r2SCAN meta-GGA run on Zr3PdCu2Al3 [P-62m] finished: Re εr at 633 nm wavelength = 0.41, imaginary part of the dielectric function at 633 nm = 20
r2SCAN meta-GGA run on cubic MgNbRhIr [#216] finished: Re εr at 633 nm wavelength = 3.9, imaginary part of the dielectric function at 633 nm = 21
r2SCAN meta-GGA run on rhombohedral Sc2NiZn3 [#166] finished: Re εr at 633 nm wavelength = -4.6, imaginary part of the dielectric function at 633 nm = 17
r2SCAN meta-GGA run on Ta3Ir4Ga [Pmmm] finished: Re εr at 633 nm wavelength = 10, imaginary part of the dielectric function at 633 nm = 20
r2SCAN meta-GGA run on orthorhombic MgPtSn2 [#63] finished: Re εr at 633 nm wavelength = -4.1, imaginary part of the dielectric function at 633 nm = 27
r²SCAN+rVV10 run on tetragonal BaPd2InSb [#129] finished: Re εr at 633 nm wavelength = -8.0, imaginary part of the dielectric function at 633 nm = 12
r2SCAN meta-GGA run on orthorhombic La3Pd4Ge2Si2 [#71] finished: Re εr at 633 nm wavelength = -0.36, imaginary part of the dielectric function at 633 nm = 8.7
r2SCAN meta-GGA run on hexagonal Mg6PdSn2 [#189] finished: Re εr at 633 nm wavelength = -7.8, imaginary part of the dielectric function at 633 nm = 38
r²SCAN+rVV10 run on orthorhombic Y2Se5 [#63] finished: Re εr at 633 nm wavelength = -3.8, imaginary part of the dielectric function at 633 nm = 2.1
r2SCAN meta-GGA run on orthorhombic SrZn2GaSi [#44] finished: Re εr at 633 nm wavelength = 13, imaginary part of the dielectric function at 633 nm = 18
r2SCAN meta-GGA run on Ta2Ru3Ga [P4/mmm] finished: Re εr at 633 nm wavelength = 16, imaginary part of the dielectric function at 633 nm = 21
r2SCAN meta-GGA run on D019 YMg3 [#194] finished: Re εr at 633 nm wavelength = -12, imaginary part of the dielectric function at 633 nm = 18